Formula  Symmetry  Functional  Remark  Hole mass (harmonic mean over directions) [m_e]
TeAsBr  P3m1  HLE17  -  0.869
Ca2Zn3O5  R-3m  DFT-PBEsol  doubtful  0.927